Simulation summary

B3LYP-D4/C-PCM gives the second intermediate in the aqueous cleavage of the Si-N bond of SiF3-NH2 (a cluster model of silicon nitride) by acid hydrolysis with H3O⁺ (3 further explicit waters, etchant at 1 mol/L, associative path; at this point: adduct) a Si–N distance to the leaving group of 1.906 Å, a Si–O bond distance (new bond) of 1.757 Å and an angle between the newly formed bond and the leaving-group bond of 177 deg.
B3LYP-D4/C-PCM predicts that the second intermediate in the aqueous cleavage of the Si-N bond of SiF-NH at a corner of the cage Si4(NH)6, whose other corners bear H (a cluster model of silicon nitride) by water (3 further explicit waters, in pure water, associative path; at this point: adduct) has a Si–N distance to the leaving group of 2.090 Å, a Si–O bond distance (new bond) of 1.677 Å and an angle between the newly formed bond and the leaving-group bond of 82 deg.